DFT results

bare Cu(111), reaction Hf(NMe2)4 → C8H23HfN4* + H* (by C-H scission; Hf(NMe2)4 = tetrakis(dimethylamido)hafnium) at a full inhibitor layer of (dimethylamino)dimethyl(octyl)silane (bound by SiMe2(nOct)(NMe2) → SiC12H28N* + ½ H2; 1.3 per nm²), less one molecule per cell,, 1.48 nm² cell, gas at 10 Pa / transition-state theory on r2SCAN+rVV10 (remark: not checked against measurements; assumes that the H is carried off; with estimated vibrations) / common logarithm of the net per-site reaction rate in s⁻¹ at 150 °C, competition from other reactions ignored: 0.9 / common logarithm of the net per-site reaction rate in s⁻¹ at 250 °C, competition from other reactions ignored: -0.2 / common logarithm of the net per-site reaction rate in s⁻¹ at 350 °C, competition from other reactions ignored: -1.0
pristine Ru(0001), reaction [C2H5S]* + Ru(EtCp)2 → EtCp* + [C2H5S]Ru(EtCp) (Ru(EtCp)2 = bis(ethylcyclopentadienyl)ruthenium) at a full inhibitor layer of diethyl disulfide (bound by Et2S2 → 2 C2H5S*; 2.5 per nm²), 1.57 nm² surface unit cell, gas-phase pressure of 10 Pa / transition-state theory on r2SCAN+rVV10 (remark: not checked against measurements; from a constrained structure, not a true saddle; the final products' energy is unknown; with estimated vibrations) / common logarithm of the net per-site reaction rate in s⁻¹ at 150 °C, competition from other reactions ignored: -40.6 / common logarithm of the net per-site reaction rate in s⁻¹ at 250 °C, competition from other reactions ignored: -33.2 / common logarithm of the net per-site reaction rate in s⁻¹ at 350 °C, competition from other reactions ignored: -28.1